Simulation summary

At the PBEsol level, Ca3MgCdO5 (space group Imm2) shows an average distance between Ca and its 6 nearest neighbours of 2.345 Å. According to PET-OMAD-S (machine-learned potential), the (010) surface of Si2GeC (space group Cm) (8.6 Å film) has a surface energy of 0.89 J/m².